Computed values

single-layer h-BN (no substrate) with Si_B next to V_N | HSE06 (remark: not checked against measurements) | binding energy (positive if they attract) (between neutral defects): 3.65 eV
RuHCl3(a) → RuCl3(a) + H(a) on the Al-terminated (100) face of RuAl | harmonic transition-state theory on r2SCAN+rVV10//rev-vdW-DF2 (remark: the same calculation in rev-vdW-DF2 missed its lab check on barriers) | log10 of the forward rate constant in s⁻¹ (200 °C): -0.7 | log10 of the forward rate constant in s⁻¹ (300 °C): 1.8 | log10 of the forward rate constant in s⁻¹ (400 °C): 3.6
InGaZnO4 (amorphous, quench rate = 270 K/ps), O atom (bonded to 1 In, 1 Ga and 2 Zn; 3.76 Å from the defect) at an O vacancy (charge +2; the missing O was bonded to 2 In and 1 Zn; nearest metals Zn at 2.0 Å, In at 2.5 Å, In at 2.6 Å, Zn at 2.8 Å and Zn at 3.0 Å) | LAK on r2SCAN geometries (remark: such values missed their lab check; a learned potential made the glass; includes a lasting rearrangement of the glass; the sign means little, as η is near 1) | quadrupole coupling C_Q of ¹⁷O: -3.04 MHz
Si(110) at 1 ML H coverage (one H on every top-layer Si), reaction BuSH → SBu* + H* (by S-H scission, opening one of the surface's Si-Si bonds; BuSH = butanethiol), 1.25 nm² of surface per supercell | HSE06-D3(BJ)//r2SCAN+rVV10 (remark: r2SCAN+rVV10 missed its lab check on barriers) | activation barrier (from the adsorbed state): 1.60 eV | transition-state energy (relative to the separated reactants): 1.13 eV
α-quartz silica (space group P3221, #154), carbon-carbon pair (C_Si–C_Si), charge +1, spin 1/2, about C1 symmetry, nucleus: O with 2 Si at 1.60 to 1.61 Å, 2.6 Å from the atom with the most spin | HSE06 | principal ¹⁷O hyperfine value (smallest in size): -5.29 MHz | principal ¹⁷O hyperfine value (middle in size): -5.74 MHz | principal ¹⁷O hyperfine value (largest in size): -14.8 MHz | core-polarization part of the isotropic ¹⁷O hyperfine coupling: 2.07 MHz
orthorhombic (oIII, Pca2_1) ZrO2 with 6.25% of its oxygen sites left vacant without charge compensation, unstrained Zr32O60 supercell | HSE06 (remark: not checked against measurements) | mean static permittivity (at fixed strain): 24.6 | mean optical permittivity: 5.47 | static permittivity along the long axis a (at fixed strain): 21.5 | static permittivity along b (at fixed strain): 26.0 | static permittivity along the polar axis c (at fixed strain): 26.4
H2 adsorbed on Mo(110) with an H precoverage of 8.0 nm⁻², slab area 1.12 × 10⁻¹⁴ cm² per cell | r2SCAN+rVV10//rev-vdW-DF2 (remark: the same calculation in rev-vdW-DF2 missed its lab check on clean surfaces; it may split as it lands) | adsorption energy (negative if bound): -0.42 eV | change in adsorption energy from the clean surface (positive if weaker): 0.08 eV
gas-phase dissociative ionization e⁻ + InMe2(GeH3) → InMe2 + GeH3⁺ + 2 e⁻ | PBE0-D3(BJ)//ωB97X-D3(BJ) (remark: not checked against measurements) | thermochemical threshold energy at 0 K: 10.59 eV